| Formula | Space group | Method | Remark | Result |
|---|---|---|---|---|
| Zn2Cu3Ca | P6/mmm | r2SCAN meta-GGA | - | bulk modulus 91 GPa |
| ErDySe2Br2 | Pmm2 | r2SCAN+rVV10 | - | electron mass (along a) 0.69 m_e; electron mass (along c) 1.0 m_e; electron mass (along b) 1.3 m_e |
| Mn6AlGe | P4/mmm | r2SCAN meta-GGA | - | volume 14 Å³ per atom |
| Ba2MgZn3Sn4 | P-4m2 | r2SCAN meta-GGA | - | plasma frequency 4.35 eV; rms Fermi velocity 9.50 ×10⁵ m/s; resistivity times mean free path 28.0 ×10⁻¹⁶ Ω m²; lowest plasma frequency 1.21 eV; highest plasma frequency 5.25 eV; resistivity times mean free path along best axis 19.7 ×10⁻¹⁶ Ω m² |
| Al4PtCo3 | P4/mmm | r2SCAN meta-GGA | - | interband ε2 (3 eV) 10; interband ε2 (5 eV) 8.7 |
| CoHf4N2 | Cmcm | r2SCAN meta-GGA | - | mean Bader charge (Hf) 1.52 e; mean Bader charge (Co) -2.13 e; mean Bader charge (N) -1.98 e |
| RuY2Ge2 | C2/m | r2SCAN meta-GGA | metallic, and in good metals electrons carry most of the heat | bulk over shear modulus 1.77; longitudinal sound speed 5.16 km/s; transverse sound speed 2.93 km/s; mean sound speed 3.25 km/s; Debye temperature 353 K; minimum lattice thermal conductivity 0.81 W/(m K) |
| SrMnN2 | Cmce | r2SCAN shifted to the HSE06 gap | - | refractive index at 589 nm (along a) 2.63; refractive index at 589 nm (along b) 2.96; refractive index at 589 nm (along c) 4.24 |
| FeLa | Fmmm | r2SCAN+rVV10 | - | log moment slope with log volume 0.64; hydrostatic bulk modulus 23.2 GPa |
| ZrTi | Amm2 | r2SCAN meta-GGA | - | volume 20 Å³ per atom |
| Ca2Pd3ZnSi4 | P-4m2 | r2SCAN meta-GGA | - | field gradient Vzz (Ca) 1.29 ×10²¹ V/m²; field gradient's asymmetry (Ca) 0.34; quadrupole coupling size (Ca) 1.27 MHz; highest NQR line (Ca) 0.268 MHz; field gradient Vzz (Zn) -1.19 ×10²¹ V/m²; field gradient's asymmetry (Zn) 0.00 |
| InScLa2 | P4/mmm | r2SCAN meta-GGA | - | nearest neighbours (La–La) 3.41 Å; nearest neighbours (Sc–In) 3.41 Å |
| Ir2Ba2As2N | P-1 | r2SCAN meta-GGA | - | reflectance (450 nm) 35 %; reflectance (550 nm) 36 %; reflectance (633 nm) 37 %; reflectance (650 nm) 38 % |
| ScNiRh | Imma | r2SCAN meta-GGA | - | interband ε2 (0.5 eV) 80; interband ε2 (0.75 eV) 64; interband ε2 (1 eV) 47; interband ε2 (1.25 eV) 41; interband ε2 (1.5 eV) 36; interband ε2 (2 eV) 29 |
| Co2F5 | P-1 | r2SCAN+U | - | magnetisation 0.14 T |
| LuRbP2S6 | P-1 | r2SCAN shifted to the HSE06 gap | - | refractive index at 589 nm (at 50° from a) 2.21; refractive index at 589 nm (at 43° from a) 2.29; refractive index at 589 nm (at 40° from c) 2.45 |